Simulation summary

Task: estimate the GGA-PBEsol result for a neutral Mo monovacancy in intermetallic MoPt3Ni3 (P63/m) (28-atom cell).
Answer: D(E) averaged from about 0.4 eV below to about 0.4 eV above E_F 1.297 states/eV per atom

Task: estimate the PET-MAD-S 1.6 (machine-learned potential) result for the (110) intermetallic MgZrPdAg surface (F-43m) (18.6 Å film).
Answer: E_surf 1.3 J m⁻²

Task: estimate the PBEsol+SOC result for the (001) scheelite-type praseodymium arsenate surface (5.7 Å film).
Answer: largest atomic spin magnetic moment 1.854 μ_B and highest atom-resolved orbital moment m_L in absolute value 1.380 μ_B

Task: estimate the r2SCAN meta-GGA result for a neutral Al monovacancy (site 4 of 5) in intermetallic MoRuCoAl9 (P1) (36-atom cell).
Answer: D(E) averaged from about 0.4 eV below to about 0.4 eV above E_F 0.310 states/eV per atom, spin polarization around the Fermi energy -19.54 %, net spin magnetic moment per cell 5.18 μ_B and largest atomic spin magnetic moment 1.651 μ_B

Task: estimate the r²SCAN+SOC result for BaSr3Bi2S (I4mm).
Answer: m_e* 0.26 m_e

Q: What does TASK give for the (001) surface of ScSi (Pnma) (5.3 Å film)?
A: The E_vac − E_F is 3.3 eV.

Task: estimate the MACE-MPA-0 (machine-learned potential) result for Ba3FeSb2O6 (P-3m1) (remark: not the ground state; without LO-TO splitting).
Answer: highest phonon wavenumber at q = 0 (without LO–TO splitting) 580 cm^-1

Task: estimate the r2SCAN meta-GGA result for a Sb-on-Sn substitution in intermetallic MgSc2Sn (P4/mmm) (1 in 8).
Answer: D(E) averaged from about 0.4 eV below to about 0.4 eV above E_F 0.925 states/eV per atom

Task: estimate the r²SCAN+D3(BJ)-ATM result for the (010) Sb3Te2Se2 surface (C2/m) (10.7 Å film) (remark: doubtful: it includes the strain energy of another functional's geometry).
Answer: E_surf 0.4 J m⁻²

Q: What does PET-OMat-S (machine-learned potential) give for Au substituting for Ni in Cr3Ni (Pm-3n) (1 in 8)?
A: The ΔE_sub is 1.2 eV.

Task: estimate the DFT-LDA result for Y2VAsO8 (I-4m2).
Answer: Voigt–Reuss–Hill shear modulus 55.89 GPa, aggregate Young's modulus Y (VRH) 149.4 GPa, maximum zone-centre phonon frequency ω_max of the modelled cell 924.4 cm^-1, formation energy referenced to the I41/amd phases of YVO4 and YAsO4 -0.021 meV/atom, polycrystalline Poisson's ratio ν (Hill average) 0.337 and longitudinal sound velocity v_l (polycrystalline) 6.946 km/s

Task: estimate the HISS result for the (110) surface of Co3Pt4Cu (P4/mmm) (3.8 Å film).
Answer: theoretical energy band gap 0.0 eV

Task: estimate the PBEsol+D3 result for the (010) surface of BiTeS (C2/m) (4.3 Å film) (remark: doubtful: it includes the strain energy of another functional's geometry).
Answer: E_surf 0.5 J m⁻²

Task: estimate the mBEEF result for a neutral Ti monovacancy (site 2 of 2) in titanium tantalum antimonide Ti5TaSb2 (P-4m2) (32-atom cell, from the pure elements) (remark: doubtful: it includes the strain energy of another functional's geometry).
Answer: formation energy E_f 1.6 eV

Task: estimate the rVV10 result for TaNb2WS8 (Pmm2).
Answer: D(E) averaged from about 0.4 eV below to about 0.4 eV above E_F 0.571 states/eV per atom

Q: What does HSE06 hybrid DFT give for Ba2Cu3BiO6 (P4/mmm) (remark: doubtful: it includes the strain energy of another functional's geometry)?
A: The E_f is -1.3 eV atom⁻¹.